{"compound": "Ta2AlLaO8", "space_group": "No. 82", "method": "mBEEF", "electron band mass [mₑ]": 1.57}
{"compound": "NbTlBa2O6", "space_group": "No. 148", "method": "r2SCAN", "electron band mass [mₑ]": 0.35}